Calculated properties

Calculations on rock-salt LaP with PBE+D3 yield an electronic DOS in a window of about ±0.2 eV centered on the Fermi energy of 0.093 states/eV per atom.

Calculations on tetragonal Cd3SnSe4 [P4/mmm] with revPBE yield an electronic DOS in a window of about ±0.2 eV centered on the Fermi energy of 0.146 states/eV per atom.

Calculations on B32 LiAl with PW91 yield an electronic DOS in a window of about ±0.2 eV centered on the Fermi energy of 0.173 states/eV per atom, a mean magnitude of the group velocity on the Fermi surface of 5.492 10⁵ m/s, an intraband plasma frequency ωp (isotropic average) of 2.923 eV and a ⟨ρλ⟩ (orientational average) of 33.16 10⁻¹⁶ Ω m².

Calculations on L11 NiCu with WC yield an electronic DOS in a window of about ±0.2 eV centered on the Fermi energy of 0.869 states/eV per atom and a mean magnitude of the group velocity on the Fermi surface of 3.443 10⁵ m/s.

With DFT (r2SCAN), we obtain for rock-salt YS (biaxially strained by +1.6% in the (001) plane, cell otherwise fixed) an electronic DOS in a window of about ±0.2 eV centered on the Fermi energy of 0.454 states/eV per atom, a mean magnitude of the group velocity on the Fermi surface of 8.730 10⁵ m/s, an intraband plasma frequency ωp (isotropic average) of 6.703 eV, an ab-plane unscreened plasma frequency of 6.644 eV, a Drude plasma energy ħω_p along the c axis of 6.821 eV and a ⟨ρλ⟩ (orientational average) of 10.20 10⁻¹⁶ Ω m².

Calculations on α-Zr [P63/mmc] with DFT (PBE) yield an electronic DOS in a window of about ±0.2 eV centered on the Fermi energy of 1.015 states/eV per atom, a mean magnitude of the group velocity on the Fermi surface of 2.912 10⁵ m/s, an intraband plasma frequency ωp (isotropic average) of 3.930 eV, an ab-plane unscreened plasma frequency of 3.776 eV, a Drude plasma energy ħω_p along the c axis of 4.222 eV and a ⟨ρλ⟩ (orientational average) of 13.80 10⁻¹⁶ Ω m².

With DFT (PBE), we obtain for tetragonal NbCo2Al [P4/mmm] an electronic DOS in a window of about ±0.2 eV centered on the Fermi energy of 0.712 states/eV per atom and a mean magnitude of the group velocity on the Fermi surface of 3.896 10⁵ m/s.

With DFT (PBE), we obtain for tetragonal LaNi2P2 [I4/mmm] an electronic DOS in a window of about ±0.2 eV centered on the Fermi energy of 0.393 states/eV per atom.